Q: What does TASK give for the (110) face of NiAlP (nickel aluminum phosphide) (space group F-43m) (15.4 Å film)?
A: The work function is 4.1 eV.

Task: estimate the DFT-r2SCAN result for the (110) surface of YAuAgIn (space group F-43m) (4.9 Å film).
Answer: work function 3.8 eV

Q: What does MS1 give for the (001) face of Ni4S (nickel sulfide) (space group P-42_1c) (5.0 Å film)?
A: The work function is 5.0 eV.

Q: What does optPBE-vdW give for a (10-10) film of Nb6CN2 (about 9 Å thick (on the ordered crystal's own axes), with Ta for the outermost Nb)?
A: The work function is 4.1 eV.

Task: estimate the DFT-HSE06 result for the (110) face of Ta-Ru compound Ta3Ru (space group Fm-3m) (9.0 Å film).
Answer: work function 4.6 eV

Q: What does r2SCAN+rVV10 give for the (11-20) face of Ti-Pt-Ni-Al compound Ti2PtNiAl2 (space group P-6m2) (8.7 Å film)?
A: The work function is 4.8 eV.

Task: estimate the DFT-r2SCAN result for the (11-20) face of Co-Al compound CoAl3 (space group P-3m1) (8.4 Å film).
Answer: work function 4.1 eV

Task: estimate the DFT-r2SCAN result for a (101) film of Sc3CuAl2 (about 12 Å thick ({310} on the underlying cubic axes), with Ga for the outermost Al).
Answer: work function 3.6 eV

Q: What does DFT-HSE06 give for the (100) face of La-Cu-Zn-Ga compound LaCuZnGa2 (space group I-4m2) (6.4 Å film)?
A: The work function is 3.7 eV.

Q: What does optB88-vdW give for the (10-10) face of Mg-Sc-Ga compound MgScGa (space group P6_3/mmc) (12.3 Å film)?
A: The work function is 3.9 eV.

Q: What does AM05 give for the (100) surface of CaMg5Ag2 (space group Immm) (7.2 Å film)?
A: The work function is 2.7 eV.

Task: estimate the DFT-PBEsol result for the (10-10) face of Sr-Pd-Al compound SrPd2Al (space group R-3m) (10.0 Å film).
Answer: work function 3.4 eV

Task: estimate the BEEF-vdW result for the (010) face of TaRuSi (tantalum ruthenium silicide) (space group Pnma) (3.8 Å film).
Answer: work function 4.9 eV

Task: estimate the DFT (LDA) result for the (001) face of Sr-Pb compound Sr2Pb (space group Pnma) (20.2 Å film).
Answer: work function 1.8 eV

Q: What does MS-B86bl give for the (110) face of Hf-In compound Hf5In (space group P4/mmm) (4.4 Å film)?
A: The work function is 3.9 eV.

Q: What does DFT-PBEsol give for a (11-20) slab of SrNiSi2 (strontium nickel silicide) (about 10 Å thick (on the ordered crystal's own axes), with Ir for the outermost Ni)?
A: The work function is 3.5 eV.